Within HSE, Si on Hf's site in HfO2 (Pca21) (charge -1, spin 1/2, about C1 symmetry, nucleus: O with 3 Hf at 2.08 to 2.14 Å, 2.6 Å from the atom with the most spin) (remark: the electron may be partly the host's own) is found to have a principal component of A(¹⁷O) with the smallest absolute value of -44.3 MHz, an intermediate-magnitude principal value of the ¹⁷O hyperfine tensor of -44.3 MHz, a ¹⁷O principal hyperfine coupling constant (largest in magnitude) of -59.5 MHz and a core-polarization contribution to the ¹⁷O isotropic hyperfine coupling constant of 3.25 MHz.

Within HSE, La on Hf's site in HfZrO4 (Pc) (polar orthorhombic phase, Hf and Zr in alternate (001) planes, charge +2, spin 3/2, about C1 symmetry, nucleus: O with 1 O at 2.08 Å, 1 Hf at 2.11 Å, 1 Zr at 2.11 Å and 1 La at 2.32 Å, 5.2 Å from the atom with the most spin) (remark: a lower, rearranged state exists; the defect's images may have set the spin's place) is found to have a principal component of A(¹⁷O) with the smallest absolute value of 8.71 MHz, an intermediate-magnitude principal value of the ¹⁷O hyperfine tensor of 8.98 MHz, a ¹⁷O principal hyperfine coupling constant (largest in magnitude) of -77.3 MHz and a core-polarization contribution to the ¹⁷O isotropic hyperfine coupling constant of 24.8 MHz.

Within HSE, the hydrogen–nitrogen complex (H_{i}–N_{O}) in sinoite (Si2N2O) (charge -1, spin 1/2, about Cs symmetry, nucleus: O with 2 Si at 1.62 to 1.63 Å, 3.81 Å from the atom with the most spin, mean of 2 alike) (remark: this charge is never the stable one) is found to have a principal component of A(¹⁷O) with the smallest absolute value of -10.7 MHz, an intermediate-magnitude principal value of the ¹⁷O hyperfine tensor of -10.8 MHz, a ¹⁷O principal hyperfine coupling constant (largest in magnitude) of -11.6 MHz and a core-polarization contribution to the ¹⁷O isotropic hyperfine coupling constant of -0.06 MHz.

The vacancy–vacancy complex (V_{O}–V_{O}) in low quartz (SiO2) (charge +1, spin 1/2, about C1 symmetry, nucleus: O with 2 Si at 1.61 to 1.64 Å, 1.64 Å from the atom with the most spin, the higher in isotropic coupling's size of 2 such) was studied in HSE (remark: this charge is never the stable one), where its principal component of A(¹⁷O) with the smallest absolute value equals -46.2 MHz, its intermediate-magnitude principal value of the ¹⁷O hyperfine tensor equals -47.8 MHz, its ¹⁷O principal hyperfine coupling constant (largest in magnitude) equals -69.2 MHz and its core-polarization contribution to the ¹⁷O isotropic hyperfine coupling constant equals 4.77 MHz.

The vacancy–vacancy complex (V_{O}–V_{O}) in corundum (Al2O3) (charge +1, spin 1/2, about Ci symmetry, nucleus: O with 4 Al at 1.83 to 2.01 Å, 3.57 Å from the atom with the most spin, mean of 2 alike) was studied in HSE, where its principal component of A(¹⁷O) with the smallest absolute value equals -6.18 MHz, its intermediate-magnitude principal value of the ¹⁷O hyperfine tensor equals -6.25 MHz, its ¹⁷O principal hyperfine coupling constant (largest in magnitude) equals -11.1 MHz and its core-polarization contribution to the ¹⁷O isotropic hyperfine coupling constant equals 1.09 MHz.

The oxygen self-interstitial in bixbyite In2O3 (Ia-3) (charge -1, spin 1/2, about C1 symmetry, nucleus: O with 4 In at 2.15 to 2.43 Å and 1 O at 2.23 Å, part of the defect and with the most spin) was studied in HSE (remark: this charge is never the stable one), where its principal component of A(¹⁷O) with the smallest absolute value equals 63.0 MHz, its intermediate-magnitude principal value of the ¹⁷O hyperfine tensor equals 63.3 MHz, its ¹⁷O principal hyperfine coupling constant (largest in magnitude) equals -249 MHz and its core-polarization contribution to the ¹⁷O isotropic hyperfine coupling constant equals 90.1 MHz.

Within HSE, aluminum incorporated on the titanium sublattice in anatase TiO2 (I41/amd) (charge 0, spin 1/2, about Cs symmetry, nucleus: O with 1 Al at 1.94 Å and 2 Ti at 2.07 to 2.28 Å, with the most spin) (remark: a lower, rearranged state exists) is found to have a principal component of A(¹⁷O) with the smallest absolute value of 77.9 MHz, an intermediate-magnitude principal value of the ¹⁷O hyperfine tensor of 79.1 MHz, a ¹⁷O principal hyperfine coupling constant (largest in magnitude) of -309 MHz and a core-polarization contribution to the ¹⁷O isotropic hyperfine coupling constant of 111 MHz.

Carbon incorporated on the oxygen sublattice in wurtzite ZnO (charge -1, spin 1/2, about C1 symmetry, nucleus: O with 4 Zn at 1.96 to 2.04 Å, 3.19 Å from the atom with the most spin) was studied in HSE, where its principal component of A(¹⁷O) with the smallest absolute value equals -19.8 MHz, its intermediate-magnitude principal value of the ¹⁷O hyperfine tensor equals -19.9 MHz, its ¹⁷O principal hyperfine coupling constant (largest in magnitude) equals -37.5 MHz and its core-polarization contribution to the ¹⁷O isotropic hyperfine coupling constant equals 4.59 MHz.

Al on Ge's site in rutile GeO2 (P42/mnm) (charge 0, spin 1/2, about Cs symmetry, nucleus: O with 3 Ge at 1.87 to 1.93 Å, 2.65 Å from the atom with the most spin, mean of 2 alike) was studied in HSE, where its principal component of A(¹⁷O) with the smallest absolute value equals 2.28 MHz, its intermediate-magnitude principal value of the ¹⁷O hyperfine tensor equals 2.62 MHz, its ¹⁷O principal hyperfine coupling constant (largest in magnitude) equals -9.32 MHz and its core-polarization contribution to the ¹⁷O isotropic hyperfine coupling constant equals 2.90 MHz.

Within HSE, manganese incorporated on the gallium sublattice in monoclinic ZnGaInO4 (P2/m) (Ga and Zn ordered in rows, charge 0, spin 2, about Cs symmetry, nucleus: O with 2 Zn at 1.96 Å, 1 Mn at 1.97 Å and 1 Ga at 2.08 Å, 1.97 Å from the atom with the most spin) is found to have a principal component of A(¹⁷O) with the smallest absolute value of -6.35 MHz, an intermediate-magnitude principal value of the ¹⁷O hyperfine tensor of -8.86 MHz, a ¹⁷O principal hyperfine coupling constant (largest in magnitude) of -9.68 MHz and a core-polarization contribution to the ¹⁷O isotropic hyperfine coupling constant of 1.72 MHz.

Within HSE, the phosphorus–oxygen complex (P_{Si}–O_{N}) in beta-Si3N4 (P63/m) (charge -1, spin 1/2, on the N site with 3 Si at a mean 1.73 Å, about C1 symmetry, nucleus: O with 2 Si at 1.63 Å, part of the defect, 3.57 Å from the atom with the most spin) (remark: this charge is never the stable one) is found to have a principal component of A(¹⁷O) with the smallest absolute value of -0.51 MHz, an intermediate-magnitude principal value of the ¹⁷O hyperfine tensor of -0.55 MHz, a ¹⁷O principal hyperfine coupling constant (largest in magnitude) of -1.13 MHz and a core-polarization contribution to the ¹⁷O isotropic hyperfine coupling constant of 0.02 MHz.

Within HSE, a vacancy of O in cubic Y2O3 (Ia-3) (charge -1, spin 1/2, about C1 symmetry, nucleus: O with 4 Y at 2.21 to 2.29 Å, 4.54 Å from the atom with the most spin) is found to have a principal component of A(¹⁷O) with the smallest absolute value of -7.71 MHz, an intermediate-magnitude principal value of the ¹⁷O hyperfine tensor of -7.92 MHz, a ¹⁷O principal hyperfine coupling constant (largest in magnitude) of -15.2 MHz and a core-polarization contribution to the ¹⁷O isotropic hyperfine coupling constant of 1.49 MHz.

The magnesium vacancy in cubic MgO (Fm-3m) (charge +2, spin 2, about D4h symmetry, nucleus: O with 5 Mg at 2.07 to 2.10 Å, 3.0 Å from the atom with the most spin, mean of 2 alike) was studied in HSE (remark: HSE06, which gave the structure, may spread the hole too far), where its principal component of A(¹⁷O) with the smallest absolute value equals 0.80 MHz, its intermediate-magnitude principal value of the ¹⁷O hyperfine tensor equals 0.80 MHz, its ¹⁷O principal hyperfine coupling constant (largest in magnitude) equals -19.5 MHz and its core-polarization contribution to the ¹⁷O isotropic hyperfine coupling constant equals 7.72 MHz.